1. Ga2AlNP2 [Imm2]: PET-OMAD-S+D3(BJ) (machine-learned potential) formation energy -0.46 eV atom⁻¹
2. tetragonal OsNaRbO4 [I-4, no. 82]: optPBE-vdW formation energy -1.50 eV atom⁻¹